When Sc3Mg3Pt2Au [P-62m] is calculated with r2SCAN meta-GGA, the DOS at E_F with SOC is 0.80 per eV per atom.